Within HSE06-D3(BJ)//r2SCAN+rVV10 with a ωB97M-V cluster correction, the etch step (*O)2SiF2 + HF(g) → (*O)SiF3 + *OH (HF breaking the Si-O back bond) on amorphous SiO2 slab carrying 4.1 F atoms per nm² of surface (1.45 nm² slab cell, reaction at the Si with starting bonds of 1.56 and 1.58 Å to F and 1.60 and 1.61 Å to O, of which the 1.61 Å one is cleaved) (remark: r2SCAN+rVV10 missed its lab check on barriers; one patch of a glass that a learned potential made; one site of one small amorphous model; the surface is metastable, as it has a lower form) is found to have an activation energy Ea with respect to the adsorbed reactant state of 1.07 eV, an E(TS) − E(separated reactants) of 0.85 eV, an energy barrier for the reverse reaction of 1.19 eV and a ΔE‡_overall (maximum of Ej − Ei with state j after state i) of 1.07 eV.
Within r2SCAN+rVV10, the etch step (*Si)2GeCl2 → the surface without it + GeCl2(g) (GeCl2 leaving; once the site has reacted with 1 Cl2; Ge in place of the reacting Si atom) on Si(100)-(2×1), with one Cl on each dimer atom (1.18 nm² cell) (remark: this method missed its lab check on barriers; includes the strain of a crowded layer) is found to have a ΔE‡ of 1.10 eV and a reverse activation barrier relative to the adsorbed products of 0.70 eV.